At the LAK on r²SCAN geometries level, an O atom (bonded to 2 Ga and 1 Zn; 2.49 Å from the defect) at an O vacancy holding two H (charge 0; as two H on metals; the missing O was bonded to 3 Ga; nearest metals Ga at 1.9 Å, Ga at 2.0 Å, Ga at 2.4 Å, Ga at 3.3 Å and Ga at 3.4 Å) in non-crystalline Ga-Zn oxide of metal composition Ga:Zn = 2:1 (remark: such values missed their lab check; a learned potential made the glass) shows a quadrupole coupling C_Q of ¹⁷O of 5.34 MHz. According to r²SCAN with semicore states, an O atom (bonded to 2 In and 2 Zn at 2.04 to 2.19 Å) in low-density non-crystalline InGaZnO4 (mass density 5.53 g/cm³) (defect-free, quenched sample 3) (remark: such values missed their lab check; a learned potential made the glass) has a quadrupole coupling C_Q of ¹⁷O of 3.02 MHz.